Calculated properties

HSE06, of the electrons alone, at long wavelengths gives BiCdO$_{2}$Br (space group Cmcm, #63) an optical birefringence of 0.126 and a real part of the refractive index of 2.180.
r2SCAN, of the electrons alone, at long wavelengths gives K$_{2}$AgAs$_{3}$Se$_{6}$ (space group P2$_{1}$/c, #14) an optical birefringence of 0.342 and a real part of the refractive index of 2.573.
r2SCAN, of the electrons alone gives brannerite-type ZnV2O6 (space group C2/m) an optical birefringence of 0.313 and a real part of the refractive index of 2.372.
r2SCAN, of the electrons alone, at long wavelengths predicts that Te$_{3}$SeO$_{8}$ (space group P2$_{1}$, #4) has an optical birefringence of 0.209 and a real part of the refractive index of 2.239.
r2SCAN, of the electrons alone predicts that ICl$_{3}$ (space group P-1, #2) has an optical birefringence of 0.703 and a real part of the refractive index of 2.003.
HSE06, of the electrons alone, at long wavelengths gives PON (space group Ima2, #46) an optical birefringence of 0.214 and a real part of the refractive index of 1.684.
r2SCAN, of the electrons alone, at long wavelengths gives CdSn$_{4}$Te$_{5}$ (space group P3m1, #156) an optical birefringence of 0.677 and a real part of the refractive index of 4.838.
r2SCAN, of the electrons alone gives RbAgSb$_{2}$Te$_{4}$ (space group R-3m, #166) an optical birefringence of 1.723 and a real part of the refractive index of 4.280.